Calculated properties

At the r2SCAN+U level, MnCr3O8 (Cmc21, No. 36) shows a computed Eg (direct) of 0.63 eV. At the r2SCAN+rVV10 level, SrInSnH (P3m1, No. 156) shows a volume per atom of 24 Å^3/atom. According to r2SCAN+rVV10, BaCeP2 (R-3m, No. 166) has an electron band mass of 12.00 m_0. At the r²SCAN level, La2Pd4Cu3 (Cmce, No. 64) shows an EFG Vzz (La) of -2.21 ×10²¹ V/m², a La-site field-gradient asymmetry parameter of 0.42, an absolute value of eQV_zz/h at the lanthanum nucleus of 11.0 MHz and a highest ν_NQR(La) of 2.32 MHz.